First-principles data

At the TASK on r2SCAN geometries level, Ge (Fd-3m) with Sb on 0.781% of the Ge sites (3.4×10²⁰ cm⁻³) (periodic array of neutral dopants, at the undoped r2SCAN lattice, no spin-orbit coupling, conduction band edge taken at L) (remark: not checked against measurements; the sampled k-points may miss some valleys) shows a height of the Fermi level above the conduction band bottom in the undoped crystal with the same free-electron density and a uniform neutralising background of 0.276 eV.
According to optB88-vdW//r2SCAN+rVV10, tetrakis(dimethylamido)hafnium adsorbed on a full inhibitor layer of 3-hexyne (bound by hexyne + H* → C6H11*; 2.8 per nm²), less one molecule per cell, on Cu<sub>2</sub>O(100) with 5.6 bridging OH/nm² (model of native copper oxide) (1.43 nm² periodic slab model) (remark: not checked against measurements) has a molecular adsorption energy (negative if bound) of -1.07 eV.
At the r²SCAN level, cubic CaF<sub>2</sub> (space group Fm-3m) (C1 (fluorite) structure, fully relaxed tensile deformation in the [100] direction) (remark: past the first instability in r2SCAN) shows a [010] lateral strain at a longitudinal tensile strain of 12.5% of -2.1 %, a [010] lateral strain at a longitudinal tensile strain of 15% of -2.4 %, a [010] lateral strain at a longitudinal tensile strain of 17.5% of -2.6 %, a [010] lateral strain at a longitudinal tensile strain of 20% of -2.7 %, a [010] lateral strain at a longitudinal tensile strain of 22.5% of -2.8 % and a [010] lateral strain at a longitudinal tensile strain of 25% of -2.8 %.
According to B2GP-PLYP-D3(BJ)//ωB97X-D3(BJ), gaseous TaCl(OMe)⁻ (triplet, anion of: chloro(methoxo)tantalum) (remark: the singlet is spin-contaminated, so the true gap is probably about twice this; a ground state's spin is unsure) has an E<sub>el</sub>(S = 0) − E<sub>el</sub>(S = 1) of 0.21 eV.
According to rev-vdW-DF2, the Mo(321) surface with adsorbed single Mo atoms (periodic surface cell of 1.11 square nanometres) (remark: not checked against measurements; lies above a mixture of thinner and denser layers in rev-vdW-DF2) has a mean formation energy per adsorbate at 3.6 per nm², against Mo(s) of 0.10 eV, a mean formation energy per adsorbate at 7.2 per nm², against Mo(s) of 0.04 eV, a mean formation energy per adsorbate at 9.0 per nm², against Mo(s) of 0.04 eV and a mean formation energy per adsorbate at 12.6 per nm², against Mo(s) of 0.02 eV.
According to r²SCAN, an O vacancy near the interface of amorphous Al2O3 on bixbyite In2O3(001) (0.0 Å into the amorphous Al2O3 from interface 2, total charge 0, reaction: the O vacancy + H2 → 2 H on its cations) (remark: one path at one site in one model; not checked against measurements) has a forward activation energy of 0.30 eV, a backward barrier of 0.68 eV and an energy change of the reaction (products minus reactants) of -0.38 eV.
According to LAK + Boltzmann transport with a constant mean free path, monoclinic In<sub>4</sub>Sr (space group C2/m) (relaxed using the r2SCAN functional, b the shortest axis and a the longest) (remark: not checked against measurements) has a three-axis-averaged transverse orbital Δρ/ρ(0) at Bℓ = 100 T nm (ℓ the mean free path) of 4.5 %, a three-axis-averaged transverse orbital Δρ/ρ(0) at Bℓ = 1000 T nm (ℓ the mean free path) of 97 %, an orbital Δρ/ρ (B ∥ I, three-axis average, Bℓ = 100 T nm) of 2.1 % and an orbital Δρ/ρ (B ∥ I, three-axis average, Bℓ = 1000 T nm) of 36 %.
At the transition-state theory on rev-vdW-DF2//r2SCAN+rVV10 level, the reaction CH3O3S* + H2O → MeSO3H + OH* at a full inhibitor layer of methanesulfonic acid (bound by MeSO3H → CH3SO3* + ½ H2; 5.4 per nm²) on bare Cu(111) slab (1.48 nm² supercell, gas pressure 10 Pa) (remark: r2SCAN+rVV10 missed its lab check on layers' densities and losses; includes a rearrangement of the surface; other bonds change too; the loss may only thin the layer) shows a log10 of net reaction events per site per second at 150 °C, disregarding competing reactions of -2.7, a log10 of net reaction events per site per second at 250 °C, disregarding competing reactions of -1.9, a log10 of net reaction events per site per second at 350 °C, disregarding competing reactions of -1.4 and a log10 of net reaction events per site per second at 450 °C, disregarding competing reactions of -1.1.
At the PBE0-D3(BJ)//ωB97X-D3(BJ) level, gaseous WClBr4 (name: tetrabromochlorotungsten) (remark: not checked against measurements) shows a vertical ionisation energy (VIE) of 8.37 eV, an adiabatic ionisation potential (AIP) of 8.25 eV, a vertical EA of 3.17 eV, an electron affinity (adiabatic) of 3.40 eV and an anion VDE of 3.51 eV.
At the PBEsol level, Ta solute at the fcc Rh Σ5 (001) twist boundary (with 1.38 solute atoms per square nanometre) (remark: the same calculation in r2SCAN missed its lab check) shows a segregation energy at the most favorable segregation site, referenced to the lowest-energy bulk Rh site (negative means segregation is favorable) of -0.19 eV.
According to RPBE//rev-vdW-DF2, the reaction cyclo[CH2CH2CH2CH2CH]* → cyclo[CH2CH2CH2CHCH]* + H* on Ru/Si-terminated CsCl-type RuSi(110) (remark: not checked against measurements) has a reaction energy at infinite separation of the adsorbed species of 0.09 eV.
At the LC-ωPBE-D3(BJ)/SMD//B3LYP-D4 level, the aqueous cleavage of the Al-O bond of Al(OH)2(H2O)-OSi(OH)3 (a cluster model of a silicate of Al) by water (model with 3 extra explicit waters, bond hydrolysis in pure water) (remark: this method missed its lab check; includes the metal's uptake of water; the metal may hold too few waters; forms with a further bridge, which can be much lower, were left out) shows a ΔG of the reactant complex vs. separated reactants (25 °C) of -13.8 kJ mol⁻¹, a G(TS) − ΣG(isolated reactants) for Al–O bond cleavage at 25 °C of 28.4 kJ mol⁻¹ and a product-complex free energy at 25 °C, referenced to the free reactants of 12.1 kJ mol⁻¹.